Calculated properties

Compound & Case & Method & Remark & Energy relative to AbA Bc stacking [meV per unit cell] & Interlayer spacing between the facing atomic planes [Å] & Electrostatic potential step (vacuum above minus below) [mV] \\
\hline
bilayer of boron phosphide on MoSSe (S-Mo-Se from the bottom) with its upper layer shifted 7/12 of the cell's long diagonal from AbA Ab stacking & sites lettered from the bottom, anions in capitals, strained to a common lattice, AbA Bc is at 1/3 & r2SCAN+rVV10 & not checked against measurements & 35.90 & 3.714 & 865.5 \\